Q: What does PBEsol give for Ba3SiS3O2 (#35) (remark: doubtful: the cell and its end members may not have kept one structure)?
A: The energy of mixing ΔE_mix (reference states: Ba3SiO5 and Ba3SiS5, both in space group P-43m) is -18.50 meV/atom.

Task: estimate the r2SCAN+D3(BJ) result for Ba3SiS4O (#160).
Answer: energy of mixing ΔE_mix (reference states: Ba3SiO5 and Ba3SiS5, both in space group P-43m) -33.66 meV/atom